Calculated properties

crystal	space group	case	method	remark	surface energy [J/m²]	observed
Cd2HgSTe2	Imm2, orthorhombic	(010)-oriented surface, 4.5 Å film	r2SCAN+rVV10	doubtful: it includes the strain energy of another functional's geometry	0.32	-
ordered RbCl0.5I0.5	P4/mmm, tetragonal	(110)-oriented surface, 5.8 Å film	revPBE+D3(BJ)	-	0.32	-
GaAl2PAs2	Imm2, orthorhombic	(010)-oriented surface, 18.0 Å film	MACE-MPA-0+D3(BJ) (machine-learned potential)	-	0.91	-
MoPt	Pmma	(100) surface, 6.8 Å film	GGA-PBEsol	doubtful: it includes the strain energy of another functional's geometry	2.86	-
marcasite iron disulphide	-	(010)-oriented surface, 13.5 Å film	GGA-PBE	doubtful	1.19	-
ordered In0.6Al0.2Ga0.2P	Cm, monoclinic	(010)-oriented surface, 6.0 Å film	AM05	doubtful: it includes the strain energy of another functional's geometry	0.76	-
Mg2Cd2Se3Te	P3m1	(11-20) surface, 4.4 Å film	RPBE	doubtful: it includes the strain energy of another functional's geometry	0.20	-
nisbite (nickel diantimonide)	-	(010)-oriented surface, 12.7 Å film	DFT-LDA	-	1.06	-
MgZnO2	P3m1	(11-20) surface, 6.5 Å film	PBEsol+D3(BJ)	-	1.75	-
Y2O2Te (yttrium oxytelluride)	I4/mmm, tetragonal	(100)-oriented surface, 5.8 Å film	SevenNet-0 (machine-learned potential)	-	0.98	-
B20 MnSi	P213	(001) surface, 8.9 Å film	r²SCAN	doubtful: it includes the strain energy of another functional's geometry	1.83	-
iridium cobalt silicide IrCoSi2	P2_1, monoclinic	(001)-oriented surface, 13.7 Å film	PW91	doubtful: it includes the strain energy of another functional's geometry	1.58	-
Mn-Sn compound Mn3Sn	P6_3/mmc, hexagonal	(0001)-oriented surface, 6.5 Å film	DFT-LDA	doubtful: it includes the strain energy of another functional's geometry	2.68	-
wurtzite zinc(II) sulfide	P6_3mc, hexagonal	(10-10)-oriented surface, 9.7 Å film	SevenNet-0 (machine-learned potential)	-	0.43	-
hafnium niobium carbide HfNbC2	P-6m2, hexagonal	(11-20)-oriented surface, 9.6 Å film	r²SCAN	-	3.52	-
Ti4CN	I-4m2, tetragonal	(100)-oriented surface, 8.3 Å film	MACE-MPA-0 (machine-learned potential)	-	2.06	-
hafnium niobium carbide HfNb2C3	C2/m, monoclinic	(100)-oriented surface, 4.8 Å film	PET-OMAD-S (machine-learned potential)	-	3.50	-
In5P3Bi2	I-4m2, tetragonal	(100)-oriented surface, 8.8 Å film	GGA-PBEsol	-	0.43	-
gadolinium zinc silicide GdZnSi	P-6m2, hexagonal	(11-20)-oriented surface, 6.1 Å film	GGA-PBEsol	-	1.57	-
half-Heusler ScPdSb	-	(110)-oriented surface, 11.1 Å film	BLYP	doubtful: it includes the strain energy of another functional's geometry	0.84	-
In	I4/mmm	(001) surface, 13.7 Å film	GGA-PBEsol	doubtful: it includes the strain energy of another functional's geometry	0.53	In (I4/mmm): mean surface energy 0.63 J/m² (generally measured just below melting point)
ordered Ta0.5Nb0.5C	R-3m, rhombohedral	(10-10)-oriented surface, 4.6 Å film	GGA-PBE	-	3.39	-
NaMo3S3	P63/m	(0001) surface, 4.4 Å film	DFT-LDA	doubtful: it includes the strain energy of another functional's geometry	1.25	-
HfTiSi4	Amm2	(010) surface, 5.4 Å film	PET-OMAD-S (machine-learned potential)	-	2.11	-